Calculated properties

HSE06 on r2SCAN geometries run on underdense amorphous InGaZnO4 of density 4.75 g/cm³, O atom (bonded to 1 Ga and 2 Zn; 3.13 Å from the defect) at an O vacancy holding two H (charge 0; as two H on metals; the missing O was bonded to 1 In, 1 Ga and 1 Zn; nearest metals Ga at 2.0 Å, Zn at 2.2 Å, In at 2.2 Å, Ga at 3.0 Å and Zn at 3.7 Å) (remark: such values missed their lab check; a learned potential made the glass) finished: oxygen-17 quadrupolar coupling C_Q = 5.66 MHz